hexagonal ZrO in P-62m, element: O, hole: whole | r²SCAN, with a whole hole | first inflection of the O K edge with a whole hole 532.5 eV | first peak of the O K edge with a whole hole 533.9 eV | cross-section at the first peak of the O K edge with a whole hole 1.271 Mb | tallest peak of the O K edge with a whole hole 533.9 eV